Computed values

Q: What does r2SCAN give for MgCu4P2 (magnesium copper phosphide) in R-3m?
A: The rms electron velocity at the Fermi level is 5.96 10⁵ m/s, the Drude plasma frequency for E ∥ a is 3.18 eV, the ωp,b is 3.18 eV and the c-axis plasma frequency is 2.99 eV.

Q: What does r²SCAN with the coupling to phonons give for Ti2NbCN2 in P63mc?
A: The linear specific heat coefficient at the r2SCAN level is 13.36 mJ/(mol K²).

Q: What does r2SCAN give for L12 ScGa3?
A: The bulk elastic modulus is 83 GPa.

Experimentally, TiO2 (phase not stated) has a formation enthalpy of -3.151 eV/atom (298 K).
Task: estimate the r2SCAN result for TiO2 (titanium oxide) in C2/m.
Answer: ΔHf -3.3 eV per atom

Q: What does r²SCAN+rVV10 give for the (10-10) face of SrHfSe3 (strontium hafnium selenide) in P63/mmc?
A: The electron work function is 4.6 eV.

Task: estimate the r²SCAN+rVV10 with independent particles and HSE06's gap, where absorption reaches 1 per μm result for Dy9S8F11 in C2/m (remark: 0.44 eV above the gap).
Answer: photon energy at which the absorption coefficient reaches 1 μm⁻¹ 2.63 eV

Q: What does r²SCAN+rVV10 give for Tl3NbSe4 (thallium niobium selenide) in I-43m?
A: The net magnetization is 0.0 μB/atom.

Q: What does r²SCAN+rVV10 give for the (11-22) face of Zn-In compound ZnIn in P63/mmc?
A: The electron work function is 4.1 eV.

Task: estimate the r2SCAN result for Pt4ZnB2 (platinum zinc boride) in P-3m1.
Answer: net magnetization 0.0 μB/atom

Task: estimate the strained cells' stresses (r²SCAN+U) result for Cs2NiO4 in Pnma (temperature: 600, bands: hse06, carriers: holes, doping: 19).
Answer: longitudinal elastic modulus (AMSET input) 43 GPa

Q: What does HSE06 give for AgMn4O8 (silver manganese oxide) in P2/m?
A: The calculated energy gap is 1.7 eV.

Q: What does ensemble Monte Carlo (on r²SCAN's valleys corrected by HSE06) give for AgHgZnInSeS3 in P1 (bands: hse06, direction: fastest, kelvin: 300, field: 100, length: 50)?
A: The electron ⟨v⟩ over the first 50 nm travelled at F = 100 kV/cm is 3.32 10⁷ cm/s and the Monte Carlo electron mobility along the field is 870 cm² V⁻¹ s⁻¹.